First-principles data

| compound | method | remark | result | expt. |
|---|---|---|---|---|
| Fm-3m Cu(111) on Fm-3m Tl2PtCl6(111) | r2SCAN+rVV10 with HSE06 band edges | this method failed a lab check: a barrier's change between two metals on one substrate | electron barrier 0.676 eV; hole barrier 1.88 eV | - |
| P-3m1 PtSe2(0001) on I-42d CuGaS2(101) | r2SCAN+rVV10 with HSE06 band edges | this method failed a lab check: a barrier's change between two metals on one substrate | electron barrier 1.38 eV; hole barrier 0.807 eV | - |
| phosphorene/GaS van der Waals heterostructure | r2SCAN+rVV10 with HSE06 band edges | - | electron barrier from the lower sheet into the upper -0.316 eV | - |
| film of Ni(111) on K2NiF4-type Sr₂TiO₄(001) | r2SCAN+rVV10 | this method failed a lab check: a work of adhesion's change between two substrates | work of separation 1.14 J/m²; work of adhesion (at most twice the metal's surface energy) 1.14 J/m²; contact angle 123 degrees | - |
| Pnma Sb2Se3(100) on P-43m Cu3VSe4(110) | r2SCAN+rVV10 with HSE06 band edges | - | valence offset (film less substrate) -0.754 eV; conduction offset (film less substrate) -1.11 eV | - |
| rhombohedral Bi(01-12)/cubic AlSb(110) Schottky contact | r2SCAN+rVV10 with HSE06 band edges | this method failed a lab check: a barrier's change between two metals on one substrate | electron barrier 1.11 eV; hole barrier 0.448 eV | - |
| trigonal CaZn₂As₂(10-11)/orthorhombic KCuO₂(010) heterostructure, lattice match 2 | r2SCAN+rVV10 with HSE06 band edges | - | valence offset (film less substrate) 2.45 eV; conduction offset (film less substrate) 0.719 eV | - |
| tetragonal TiAl₃(001)/cubic Tl₂PtCl₆(110) junction | r2SCAN+rVV10 | this method failed a lab check: work of separation | work of separation 1.53 J/m² | - |
| cubic FeNi₃(110)/cubic RbMnF₃(110) junction | r2SCAN+rVV10 | this method failed a lab check: work of separation | work of separation 0.944 J/m² | - |
| Fm-3m CaO(100) on Pm-3m Ca3PN(110), fit 2 | r2SCAN+rVV10 with HSE06 band edges | - | valence offset (film less substrate) -3.54 eV; conduction offset (film less substrate) 0.154 eV | - |
| Fm-3m Au(111) on R-3m RbLaO2(10-14), fit 2 | r2SCAN+rVV10 | - | shortest distance across 2.18 Å; interface dipole 2.39 eV | - |
| Cd₀.₈₁₂₅Zn₀.₁₈₇₅Se/Zn₀.₃₁₂₅Cd₀.₁₈₇₅Mg₀.₅S₀.₄₃₇₅Se₀.₅₆₂₅ heterojunction grown on InP(001) | HSE06 + spin-orbit coupling | - | electron barrier from the first layer into the second 0.808 eV; hole barrier from the first layer into the second 0.542 eV; theoretical first layer's gap 1.46 eV; theoretical second layer's gap 2.81 eV | - |
| cubic CsCl(110)/tetragonal Ba₃TiS₅(001) junction, lattice match 2 | r2SCAN+rVV10 | - | work of separation 0.509 J/m²; shortest distance across 3.03 Å; interface dipole -0.851 eV | - |
| cubic Pd(110)/cubic CrN(100) junction | r2SCAN+rVV10 | this method failed a lab check: work of separation | work of separation 2.41 J/m² | - |
| Ga₀.₈₇₅Al₀.₁₂₅Sb/Ga₀.₈₇₅In₀.₁₂₅Sb heterojunction grown on InAs(001) | HSE06 + spin-orbit coupling | - | electron barrier from the first layer into the second -0.161 eV; hole barrier from the first layer into the second -0.105 eV; theoretical first layer's gap 0.733 eV | - |
| Pm-3m Ca3SnO(110) on P-1 Te3SeO8(001) | r2SCAN+rVV10 | - | work of separation 1.30 J/m²; shortest distance across 2.33 Å; interface dipole -1.25 eV | - |
| Pnma Sr2Si(001) on P63mc ZnO(11-20), fit 2 | r2SCAN+rVV10 | - | work of separation 1.39 J/m²; shortest distance across 2.40 Å; interface dipole -1.81 eV | - |
| tetragonal ZrSiSe(001)/cubic Cu(100) junction | r2SCAN+rVV10 | - | work of separation 1.27 J/m²; shortest distance across 2.48 Å; contact potential 0.247 eV | - |
| tetragonal Nb₃Si₂(110)/orthorhombic Zn₂SnO₄(010) [spinel (110)] junction | r2SCAN+rVV10 | this method failed a lab check: work of separation | work of separation 3.82 J/m² | - |
| cubic Al(100)/trigonal SrZn₂P₂(10-11) junction | r2SCAN+rVV10 | - | shortest distance across 2.48 Å; interface dipole 0.816 eV | - |
| cubic Na(100)/cubic V₃Ge(100) junction | r2SCAN+rVV10 | - | work of separation 1.32 J/m²; shortest distance across 2.97 Å; contact potential -1.55 eV | - |
| trigonal SnSe₂(0001)/tetragonal BiOBr(001) heterostructure | r2SCAN+rVV10 with HSE06 band edges | - | valence offset (film less substrate) 1.36 eV; conduction offset (film less substrate) -0.168 eV | - |
| CaFI/ZrSeS van der Waals heterostructure | r2SCAN+rVV10 | - | binding energy 11.1 meV/Å²; spacing 3.59 Å; interface dipole -0.0762 eV | - |
| cubic Cu(110)/hexagonal MnTe(10-12) junction | r2SCAN+rVV10 | this method failed a lab check: work of separation | work of separation 1.52 J/m² | - |
| monoclinic Nb₂Se(001)/rhombohedral RbSmS₂(0001) junction | r2SCAN+rVV10 | - | shortest distance across 3.28 Å; interface dipole 1.65 eV | - |
| CH/W₀.₇₅Mo₀.₂₅Te₂ van der Waals heterostructure | r2SCAN+rVV10 | - | binding energy 15.0 meV/Å²; spacing 3.06 Å; interface dipole -0.0766 eV | - |
| R-3m TlBiTe2(10-14) on P-4m2 HgCdTe2(100) [zincblende (110)], fit 3 | r2SCAN+rVV10 with HSE06 band edges | - | valence offset (film less substrate) 0.0266 eV; conduction offset (film less substrate) -0.209 eV | - |
| R-3m Pt2Te3(0001) on Fm-3m MgO(100) | r2SCAN+rVV10 | this method failed a lab check: work of separation | work of separation 0.354 J/m² | - |
| PtTe₂ monolayer supported on HfTe₂ | r2SCAN+rVV10 | - | unrelaxed work of separation 0.256 J/m²; spacing 3.64 Å; work function of the contact 4.84 eV; change of vacuum level on adding the sheet -0.0760 eV | - |
| P63/mmc Sm(0001) on Fm-3m HfO2(111) | r2SCAN+rVV10 | this method failed a lab check: work of separation | work of separation 1.78 J/m² | - |
| cubic Li(100)/hexagonal YbSi₂(11-21) junction | r2SCAN+rVV10 | - | work of separation 1.76 J/m²; shortest distance across 2.54 Å | - |
| film of Ag(111) on SiO₂(0001) (quartz type) | r2SCAN+rVV10 with HSE06 band edges | - | electron barrier 2.24 eV | Ag on SiO2 (amorphous): Schottky barrier for electrons = 4.2 eV (film, relative to Al barrier taken as 3.2 eV, MOS C-V flatband voltage) |